With DFT (r2SCAN), we obtain for Rb2CdFCl3 (Immm) a mean electron effective mass of 0.48 electron masses.

Calculations on Rb4AuBr3 (rubidium gold bromide) (Cmmm) with WC (remark: doubtful) yield a mean electron effective mass of 0.88 electron masses.